Crystal, Case, Method, Remark, Result
"Ir(111)-(2×2)-O (θ = 1/4, fcc sites)", "surface Ir atom (bonded to 9 Ir, and to Br of the adsorbate; 1.2 Å below the adsorbate-free surface's top heavy atom) beside intact adsorbed Br2, surface coverage 0.98 nm⁻²", PBEsol ΔSCF on r2SCAN+rVV10 geometries, "at best metastable, as a reacted form is lower", Fermi-referenced Ir 4f7/2 XPS binding energy calibrated to a single measured peak 60.49 eV; ΔBE(Ir 4f7/2) vs. the substrate peak -0.31 eV
amorphous Si₃N₄ with surface densities of 4.3 NH₂ and 4.3 NH per nm², "reaction N-H* + Ru(tmm)(CO)3 → N-Ru(CO)3(tmm·H)* (Ru(tmm)(CO)3 = tricarbonyl(trimethylenemethane)ruthenium) at a full inhibitor layer of butylamine (bound by BuNH2 → C4H11N*; 1.7 per nm²), surface cell area 1.16 nm², p = 10 Pa", transition-state theory on ωB97M-V//r2SCAN+rVV10, "not checked against measurements; a higher saddle may lie on the way; an unconfirmed saddle; its edge-sharing tetrahedra may be unusually reactive; one patch of a glass that a learned potential made; other bonds change too; the product can fall back, so it assumes a further step that takes 1 s; the slab has a lower form; with estimated vibrations", "common logarithm of the net per-site reaction rate in s⁻¹ at 150 °C, competition from other reactions ignored -10.2; common logarithm of the net per-site reaction rate in s⁻¹ at 250 °C, competition from other reactions ignored -8.6; common logarithm of the net per-site reaction rate in s⁻¹ at 350 °C, competition from other reactions ignored -7.7"
"wurtzite AlN:Mg,Zr (25 cation% Mg, 25 cation% Zr, substituted as whole cation columns along c)", fully relaxed Al₂₄Mg₁₂Zr₁₂N₄₈ supercell, HSE06 hybrid DFT, -, static dielectric constant perpendicular to c at fixed strain 9.57; static dielectric constant along c at fixed strain 17.20
"hydroxylated α-cristobalite SiO₂(101) (single silanols, 4.9 OH/nm²)", "band of the bend of CH bonded to two C (the 5th highest in wavenumber of 7 such; one mode per cell) at the reacting site after the step O-H* + SiPh(OMe)3 → O-SiPh(OMe)2* + MeOH, cell area 1.6 nm²", r2SCAN+rVV10, not checked against measurements; the product may have lower forms, IIR per cell (E ⊥ surface) 0.0 km/mol
wurtzite-structure AlN containing 16.7 at.% calcium and 16.7 at.% silicon relative to total cations, "(0001) film, +2% biaxial strain, one Al₃₂Ca₈Si₈N₄₈ SQS, single-domain", GGA-PBEsol, not checked against measurements, stiffness matrix element C11 267 GPa; stiffness matrix element C12 104 GPa; stiffness matrix element C13 98 GPa; stiffness matrix element C33 243 GPa; stiffness matrix element C44 93 GPa
bare Cu(111) surface, "reaction RuO4 → RuO3* + O* at a full inhibitor layer of butanoic acid (bound by nPrCOOH → C4H7O2* + ½ H2; 6.1 per nm²), less one molecule per cell,, 1.48 nm² supercell", r2SCAN+rVV10, "the inhibitors move aside, over an unknown barrier", transition-state Bader charge of the reacting Cu atom 0.21 e; transition-state Bader charge of the reacting Ru atom 1.55 e; transition-state Bader charge of the reacting O atom -1.02 e
amorphous Al2O3 between Mo(110) electrodes with 6.2 more O per nm², "Mo atom (bonded to 1 H at 1.89 Å, 1 O at 2.14 Å and 6 Mo at 2.61 to 3.21 Å; bonded to the added H; in the electrode's outer plane) at interstitial H (1.1 Å outside the electrode's outer plane) in a stack", PBEsol ΔSCF on r2SCAN geometries, "atoms' shifts narrowly missed their lab check; one small model of the interface; the stack has a lower, rebuilt form", "XPS binding energy of Mo 3d5/2 with respect to the Fermi level, calibrated to a single experimental line 228.22 eV; Mo 3d binding energy shift with respect to the average peak position within the electrode without the defect 0.09 eV; Mo 3d core-level shift in the initial-state approximation, relative to the average for atoms inside the electrode in the absence of the defect 0.15 eV; total minus initial-state Mo 3d core-level shift, both measured from the mean line inside the electrode in the defect-free model -0.06 eV"
glassy In₂O₃, "O atom (bonded to 4 In; 3.81 Å from the defect) at an O vacancy holding one H (charge +1; as H on metal; the missing O was bonded to 3 In; nearest metals In at 2.1 Å, In at 2.3 Å, In at 3.1 Å, In at 3.7 Å and In at 3.9 Å)", r2SCAN meta-GGA, "such values missed their lab check; a learned potential made the glass; includes a lasting rearrangement of the glass; the sign means little, as η is near 1", ¹⁷O quadrupolar coupling constant C_Q 2.69 MHz; asymmetry parameter η of the electric field gradient tensor 0.95